Computed values

1. Cu4NbTi4W3 (Pmm2, #25): PBEsol V/N 14.5 Å³/atom
2. Mg2O3Ta (P-3m1, #164): r²SCAN D_calc 7.920 g/cm^3, average nearest-neighbor distance 2.095 Å, a 2.896 Å, cell length c 8.015 Å, avg. NN distance at the Ta site (6 neighbors) 2.318 Å
3. AuMgP (P6_3/mmc, #194), at 4 GPa: HSE06 electronic density of states near the Fermi level (within about 0.2 eV) 0.067 states/eV per atom
4. Br5Cs2Li2Na (P1, #1), [100] axis strained uniaxially by +1.5%: HSE06 (remark: doubtful: the cell's symmetry or starting geometry may have kept it from a lower structure) theoretical band gap 5.39 eV